Computed values

Crystal	Symmetry	Case	Functional	Remark	Result
LiOH	#129	(001) plane strained biaxially by -1%	PBE+D3(BJ)	-	electron band mass 0.68 m_e
PbO	-	sheet, in-plane uniaxial ε = +3%, ⊥ shortest lattice translation	DFT (LDA)	-	EA 2.37 eV
Fe6CoPt5	#123	-	DFT-PBEsol	-	formation enthalpy -0.17 eV atom⁻¹
AlPb2NbO6	#107	Amm2 configuration, 100% heteroatomic pairs	DFT-r2SCAN	-	theoretical E_gap 2.95 eV
Mn3Co2Ni7	#10	-	DFT-PBEsol	-	D(E) averaged from about 0.4 eV below to about 0.4 eV above E_F 1.288 states/eV per atom; spin polarization P close to the Fermi level 20.99 %; maximum site-projected spin moment 2.728 Bohr magnetons
YGa2Al3N6	#156	-	DFT-PBE	without LO-TO splitting	highest phonon wavenumber at q = 0 (without LO–TO splitting) 803 cm^-1
AlPN2	#187	-	revPBE	doubtful	average Fermi velocity 4.829 10⁵ m/s
TiRh2CuAl8	#65	-	DFT-r2SCAN	doubtful: it includes the strain energy of another functional's geometry	formation enthalpy -0.39 eV atom⁻¹
W	Im-3m	-	rSCAN	doubtful: it includes the strain energy of another functional's geometry	ΔE vs. FCC -533.3 meV atom⁻¹
AuCo4AlS8	F-43m	at 4 GPa	DFT-PBE	-	theoretical E_gap 0.54 eV
Mo3VTe8	#187	-	rev-vdW-DF2	-	maximum site-projected spin moment 0.760 Bohr magnetons
In4Ga3P3Sb4	#8	at 1.5 GPa	MS2	-	theoretical minimum direct band gap 0.321 eV
Sn3SSe2	#71	-	DFT-PBEsol	-	frequency of the lowest Γ-point optical mode (negative values denote imaginary frequencies) -55.64 cm^-1
w-BN	#186	+0.5% strain applied along the [0001] axis	DFT-r2SCAN	-	E(ε) − E(0) 0.419 meV atom⁻¹; uniaxial stress σ (positive in tension) 5.183 GPa
LiWO2	#166	-	LDA+U	-	D(E) averaged from about 0.2 eV below to about 0.2 eV above E_F 0.208 states/eV per atom; average Fermi velocity 7.352 10⁵ m/s
Al8C3Si3	Cm	-	PET-OMat-S (machine-learned potential)	without LO-TO splitting	highest phonon wavenumber at q = 0 (without LO–TO splitting) 761 cm^-1